Simulation summary

Formula  Space group  Case  Method  Remark  Result
amorphous Ta2O5 with 4.7×10¹⁴ OH/cm²  -  reaction O-H* + HfCl4 → O-HfCl3* + HCl at a full inhibitor layer of bis(dimethylamino)dimethylsilane (bound by SiMe2(NMe2)2 + H* → SiC4H12N* + C2H7N; 3.1 per nm²), surface cell area 1.27 nm², p = 10 Pa  transition-state theory on rev-vdW-DF2//r2SCAN+rVV10  not checked against measurements; an unconfirmed saddle; one patch of a glass that a learned potential made; the slab has a lower form; with estimated vibrations  activation energy for reaction out of the adsorbed state from the Arrhenius equation at 250 °C 1.44 eV; log10[k(250 °C)/s⁻¹] for the adsorbed precursor state reacting -3.1; base-10 logarithm of the reactive sticking coefficient, 250 °C -16.9
Ge (Fd-3m) with P on 0.781% of the Ge sites (3.4×10²⁰ cm⁻³)  -  periodic array of neutral dopants, at the undoped r2SCAN lattice, no spin-orbit coupling, conduction band edge taken at L  HSE06 on r2SCAN geometries  this method missed its lab check; the sampled k-points may miss some valleys  blue shift of the absorption edge of the undoped host at the same electron concentration in jellium 0.345 eV; optical mass of the pristine host at the same free-electron density with compensating jellium 0.145 m₀; unscreened plasma energy ħω_p of the undoped host at the same electron density in jellium 1.80 eV
polar orthorhombic HfO2 (space group Pca2_1) with compensating V_O on 1.56% of O sites and Al on 6.25% of cation sites, the dopants filling adjacent cation planes normal to the b axis in turn  -  zero stress, Hf30Al2O63 supercell, single domain, axis 1 ∥ long axis, axis 3 ∥ P (fluorite reference)  DFT (LDA)  not checked against measurements  d33 -2.8 pm/V; d31 -3.1 pm/V; d32 -1.7 pm/V; d15 -2.5 pm/V; d24 9.0 pm/V; effective piezoelectric coefficient d33,f of a clamped film along c -4.17 pm/V
adlayer of WCp on W(110)  -  surface cell area 1.14 nm²  r2SCAN+rVV10//rev-vdW-DF2  not checked against measurements; lies above a mixture of thinner and denser layers in rev-vdW-DF2  E_f per adsorbate at 1.8 nm⁻² (average, referenced to W(s), CH4(g) and H2(g)) 5.00 eV; E_f per adsorbate at 2.6 nm⁻² (average, referenced to W(s), CH4(g) and H2(g)) 4.87 eV; E_f per adsorbate at 4.4 nm⁻² (average, referenced to W(s), CH4(g) and H2(g)) 5.57 eV
Si(100)-(2×1), with one OH and one H on each dimer, and every OH on the same side of the row  -  Mo(CO)6 adsorbed, 1.18 nm² cell  r2SCAN+rVV10  -  difference in cell dipole moment, after minus before adsorption (positive if its positive end points outward) 0.00 e Å; zero-point correction to the adsorption energy, ΔE_ZPE 0.02 eV; harmonic adsorption entropy at 250 °C and 1 bar -173 J/(mol K)
clean copper (111) surface  -  reaction HfCpCl3 → Hf(C5H5)Cl2* + Cl* (HfCpCl3 = trichloro(cyclopentadienyl)hafnium), surface cell area 0.88 nm², p = 10 Pa  transition-state theory on optB88-vdW//r2SCAN+rVV10  r2SCAN+rVV10 missed its lab check on sticking probabilities; the product can fall back, so it assumes a further step that takes 1 s  log10(r_net / s⁻¹) per site at 150 °C, competing reactions neglected -4.8; log10(r_net / s⁻¹) per site at 250 °C, competing reactions neglected -6.5; log10(r_net / s⁻¹) per site at 350 °C, competing reactions neglected -7.6; log10(r_net / s⁻¹) per site at 450 °C, competing reactions neglected -8.4
amorphous Al2O3 with 7.2×10¹⁴ OH/cm²  -  reaction pyrrole → NC4H4* + H* (by N-H scission), 1.11 nm² supercell  HSE06-D3(BJ)//r2SCAN+rVV10  r2SCAN+rVV10 missed its lab check on barriers; includes a surface proton's move; one patch of a glass that a learned potential made; the slab has a lower form  activation barrier from the adsorbed state 1.40 eV
cubic Mo  Im-3m  hafnium replacing molybdenum at the pure screw (1/2)⟨111⟩ dislocation, b = 1/2⟨111⟩, line direction ⟨111⟩, defect spacing of 8.1 Å along the line  DFT-PBEsol  -  d_NN(Hf) in the bulk 2.76 Å; net charge on the hafnium atom from Löwdin population analysis, in the bulk -0.17 e
wurtzite CoO(0001) with 5.7 bridging OH per nm² (a model of cobalt's native oxide) versus methylated amorphous SiO2 (a model of SiOCH), with 2.8 Si-CH3 and 1.4 OH per nm²  -  initial uptake of bis(ethylcyclopentadienyl)ruthenium after the inhibitor butanethiol (100 Pa; a layer with a one-molecule gap in each cell wherever it stays), at 10 Pa precursor  transition-state theory on HSE06-D3(BJ)//r2SCAN+rVV10 (no better than guessing on published processes)  r2SCAN+rVV10 missed its lab check on sticking probabilities; first steps on ideal surfaces, not a film's selectivity; one patch of a glass that a learned potential made; the slab may have a lower form; this approach missed its lab check on selectivity; uptake on SiOCH may be too high; uptake on oxidised Co may be too low  log₁₀ of the uptake selectivity ratio, oxidized Co over SiOCH, at 250 °C -13.9; log₁₀ of the uptake selectivity ratio, oxidized Co over SiOCH, at 350 °C -12.4
a-InGaZnO4 cooled at a rate of 270 × 10¹² K/s  -  In atom (with a share of the trapped electrons; neighbours O at 2.22, 2.24 and 2.36 Å; nearest metal Ga at 3.05 Å; 2.69 Å from the defect) at interstitial H (charge -1; as a hydroxyl; nearest metals Zn at 2.5 Å, In at 2.5 Å, In at 2.7 Å, Zn at 2.7 Å and Zn at 2.8 Å)  LAK ΔSCF on r2SCAN geometries  not checked against measurements; a learned potential made the glass; the structure isn't a minimum in HSE06; it may ionize in a larger cell; metals trap two of the electrons, and in HSE06 such forms are almost never as stable as charge +1; includes a lasting rearrangement of the glass; without the cell's charged background, about 0.2 eV higher per unit of positive charge  ΔBE(In 3d) relative to the In mean in the defect-free film -0.70 eV
a free-standing (001) film of 4 cation layers cut from polar orthorhombic (Pca21) Hf0.5Zr0.5O2  -  polar axis c, Hf and Zr in alternate planes, with 2 H2O taken up on each face per 26 Å² cell, faces named by its polarization as cut  r2SCAN+rVV10  not checked against measurements; the film left that phase as it relaxed, and what it became depends on the search  cation-plane spacing d(1–2), numbered inwards from the face at the positive end of the polarisation 2.756 Å; cation-plane spacing d(2–3), numbered inwards from the face at the positive end of the polarisation 2.368 Å; cation-plane spacing d(3–4), numbered inwards from the face at the positive end of the polarisation 2.756 Å
isolated Rh adatom on Rh(111) with 0.25 ML of Pb substituted into the surface layer  -  -  r2SCAN+rVV10  not checked against measurements; the slab's magnetism may be an artefact; the added element's arrangement is assumed  activation energy for adatom hopping along the easiest direction 0.578 eV; adatom–substrate atom exchange barrier 1.006 eV